crystal & space group & case & method & electron effective mass [m_e] \\
\hline
delafossite YCuO2 & R-3m & +3% biaxial strain in the (0001) plane & PBEsol & 0.65 \\